Simulation summary

When GaInPSb (R3m, No. 160) is calculated with PBEsol, the ρ_calc is 5.188 g/cc, the avg. NN distance r_NN is 2.526 Å, the lattice parameter a is 4.229 Å, the cell length c is 41.83 Å and the average nearest-neighbor distance at the 4-coordinate P site is 2.522 Å.

We ran r2SCAN on In₃GaAs₄ (Pmn2₁, No. 31) and found that its ρ_calc is 5.501 g/cc, its avg. NN distance r_NN is 2.526 Å, its lattice parameter a is 8.464 Å, its b lattice parameter is 7.320 Å, its cell length c is 6.957 Å and its average nearest-neighbor distance at the 4-coordinate As site is 2.598 Å.